DFT results

We ran LDA on trigonal Mo2Se3Te [P3m1] (under biaxial strain of +1.2% in the (0001) plane) (remark: doubtful: the gap is so narrow that the bands may be inverted) and found that its electron effective mass m* is 0.74 m_e.
In experiments on SiO2 (amorphous), the electron mass is 0.5 m_e (film, tunnelling effective mass, thermally grown thin oxide, Fowler-Nordheim tunnelling). We ran r2SCAN on tetragonal silica [I4/mmm] and found that its electron effective mass m* is 0.61 m_e.